Simulation summary

compound; system; functional; remark; E_seg relative to a substitutional site in bulk Mo (negative if bound) [eV]
Al at the Σ9 symmetric tilt boundary with GB plane (221) and tilt axis [1-10] in bcc Mo; Mo-site substitution, d = 2.3 Å from the GB plane, GB area per solute 0.89 nm²; r2SCAN; this method missed its lab check; -0.29